First-principles data

Within MS2, GaAlPSb in P3m1 is found to have a calculated band gap of 0.00 eV.